DFT results

DFT (r2SCAN) gives a neutral S-on-Te antisite in Cu<sub>2</sub>STe [I-42d, #122] (32-atom cell) an electronic DOS in a window of about ±0.4 eV centered on the Fermi energy of 0.716 states/eV per atom.
DFT (r2SCAN) predicts that In<sub>4</sub>GaP<sub>2</sub>As<sub>3</sub> [C2, #5] has a cell volume per atom of 26.1 A^3/atom.
hybrid DFT (HSE06) predicts that the Ti<sub>3</sub>AgS<sub>6</sub>(11-20) surface [R-3, #148] (5.8 Å film) (remark: doubtful) has a calculated band-gap energy of 0.20 eV.
DFT (r2SCAN) gives a neutral Ta vacancy defect (4-fold site) in Ta<sub>4</sub>IrC<sub>2</sub> [Cmcm, #63] (42-atom cell) a mean outward relaxation of the nearest neighbours around the defect of 0.096 angstrom and a max. displacement of host atoms of 0.121 angstrom.
PBEsol+D3(BJ) predicts that Mg-site Ga in B4 magnesium selenide (1 in 24) (remark: doubtful: it includes the strain energy of another functional's geometry) has an energy of substitution of 2.49 eV.
hybrid DFT (HSE06) gives the BaCuSn(1 1 0) surface [C2/m, #12] (8.3 Å film) (remark: doubtful: it includes the strain energy of another functional's geometry) a surface energy of 0.80 J/m².
SG4 predicts that a 2D sheet of Sb<sub>2</sub>STe<sub>2</sub> [P2/m, #10] (3 layers) has an E<sub>vac</sub> − E<sub>CBM</sub> of 4.65 eV.
r2SCAN+rVV10 predicts that WPtCu [P4/nmm] has a ΔE<sub>f</sub> of -0.16 eV atom⁻¹.
DFT (r2SCAN) predicts that the (110) surface of IrCoGe2 [P4/mmm] (6.2 Å film) has an electronic DOS in a window of about ±0.2 eV centered on the Fermi energy of 0.482 states/eV per atom, a spin polarization ratio near the Fermi energy of -17.71 % and a largest on-site spin moment of 1.221 Bohr magnetons.
optB86b-vdW predicts that MgZn<sub>3</sub>S<sub>2</sub>Te<sub>2</sub> [P3m1, #156] has a calculated HOMO-LUMO gap of 0.095 eV.
DFT-PBEsol gives a neutral Si vacancy defect (site 6 of 7) in SnGe<sub>2</sub>Si<sub>7</sub> [P1, #1] (30-atom cell) a total spin magnetic moment of the cell of 0.100 Bohr magnetons and a largest on-site spin moment of 0.008 Bohr magnetons.
DFT (r2SCAN) gives ScTi7In2C4P2 [Aem2] (far pair) an electronic DOS in a window of about ±0.4 eV centered on the Fermi energy of 0.476 states/eV per atom.
PET-OMAD-S (machine-learned potential) predicts that ScTa6Nb2 [Immm] has a transverse sound velocity v<sub>t</sub> of the polycrystalline aggregate of 1.192 km/s and a θ<sub>D</sub>^el of 153.9 K.
DFT-PBEsol predicts that a (100) surface slab of Mg<sub>4</sub>PdAl (about 10 Å thick, with Cd for the outermost Mg) has a calculated band-gap energy of 0.00 eV.
r2SCAN+rVV10 gives the alpha-tin(3 1 1) surface [Fd-3m, #227] (9.9 Å film, hydrogen-capped) (remark: doubtful: it includes the strain energy of another functional's geometry) a γ (relative to bulk and molecular H<sub>2</sub>) of 0.690 J/m².
optB88-vdW gives the MoCo<sub>3</sub>(1 0 0) surface [Pmmn, #59] (8.0 Å film) (remark: doubtful: it includes the strain energy of another functional's geometry) a surface energy of 2.91 J/m².
vdW-DF2 gives a neutral Ti vacancy defect (next to 7 Co and 7 Ti) in Ti<sub>4</sub>Co<sub>3</sub> [R-3, #148] (28-atom cell) an electronic DOS in a window of about ±0.4 eV centered on the Fermi energy of 1.191 states/eV per atom, a spin polarization ratio near the Fermi energy of 12.14 %, a total spin magnetic moment of the cell of 5.179 Bohr magnetons and a largest on-site spin moment of 0.514 Bohr magnetons.
optB88-vdW predicts that a neutral S vacancy defect (site 6 of 8) in TaWV<sub>2</sub>S<sub>8</sub> [P3m1, #156] (36-atom cell) has an electronic DOS in a window of about ±0.4 eV centered on the Fermi energy of 0.466 states/eV per atom, a spin polarization ratio near the Fermi energy of -4.15 %, a total spin magnetic moment of the cell of 3.142 Bohr magnetons and a largest on-site spin moment of 0.792 Bohr magnetons.
TASK predicts that a 2D sheet of MnSnSe<sub>4</sub> [P2/m, #10] (1 layer) has a largest on-site spin moment of 3.726 Bohr magnetons.
DFT-PBEsol gives a neutral H interstitial in V5Ga3 [I-4m2] (32-atom cell, V-rich) (remark: doubtful: the cell's symmetry or starting geometry may have kept it from a lower structure) an energy of formation of 0.23 eV.
PBEsol0 gives a neutral I vacancy defect (site 1 of 4) in Rb<sub>2</sub>FeI<sub>4</sub> [P2<sub>1</sub>, #4] (28-atom cell) a calculated HOMO-LUMO gap of 1.220 eV, a total spin magnetic moment of the cell of 15 Bohr magnetons and a largest on-site spin moment of 3.577 Bohr magnetons.
hybrid DFT (HSE06) predicts that the (11-20) surface of MgPbSnSe3 [P3m1] (8.3 Å film) has an average nearest-neighbor distance ⟨d<sub>NN</sub>⟩ of 2.685 angstrom, a film thickness measured between the outermost atomic centers of 6.872 angstrom and a minimum interatomic distance of 2.581 angstrom.
DFT (LDA) predicts that a neutral Co vacancy defect in Co<sub>2</sub>Pt [I4/mmm, #139] (27-atom cell) has an electronic DOS in a window of about ±0.4 eV centered on the Fermi energy of 1.201 states/eV per atom, a spin polarization ratio near the Fermi energy of -43.54 %, a total spin magnetic moment of the cell of 31.65 Bohr magnetons and a largest on-site spin moment of 1.789 Bohr magnetons.
rVV10 gives VPtSe3Te [Pm] a net magnetization of 0.17 Bohr magnetons per atom.
DFT-PBEsol predicts that a (11-20) surface slab of TbB<sub>2</sub> (terbium diboride) (about 8 Å thick, with Sc for the outermost Tb) has an average nearest-neighbor distance ⟨d<sub>NN</sub>⟩ of 1.999 angstrom, a height difference Δz between the highest and lowest atoms of 6.285 angstrom and a d<sub>NN</sub> between a substituted site and the rest of the film of 2.593 angstrom.
hybrid DFT (HSE06) predicts that Ta<sub>4</sub>Ru<sub>5</sub>Co [C2/m, #12] (remark: doubtful: it includes the strain energy of another functional's geometry) has a ΔE<sub>f</sub> of -0.43 eV atom⁻¹.
DFT (r2SCAN) gives LaYAg<sub>2</sub> [P4/mmm, #123] a cell volume per atom of 25.7 A^3/atom.
hybrid DFT (HSE06) gives a neutral As-on-Tl antisite (next to 1 Ag, 1 As, 6 Se and 2 Tl) in AgTl<sub>2</sub>AsSe<sub>4</sub> [P1, #1] (32-atom cell) a calculated widest gap in the density of states around E<sub>F</sub> of 1.134 eV and a calculated HOMO-LUMO gap of 1.134 eV.
SOGGA11 gives Mg3V2O8 [R-3m] a cell volume per atom of 11.6 A^3/atom.
hybrid DFT (HSE06) gives a (001) surface slab of Ba<sub>3</sub>Ag<sub>2</sub>Sn<sub>2</sub> (about 8 Å thick (on the ordered crystal's own axes), with Pb for the outermost Sn) a work function of 2.76 eV.
hybrid DFT (HSE06) gives the In<sub>2</sub>AlAs<sub>2</sub>Sb(1 0 0) surface [I-4m2, #119] (6.5 Å film) a calculated minimum vertical band gap of 1.164 eV.
DFT-PBEsol gives Nb-site Sb (next to 2 C and 4 N) in TiNb<sub>3</sub>C<sub>2</sub>N<sub>2</sub> [I4/mmm, #139] (1 in 12) an electronic DOS in a window of about ±0.4 eV centered on the Fermi energy of 0.383 states/eV per atom.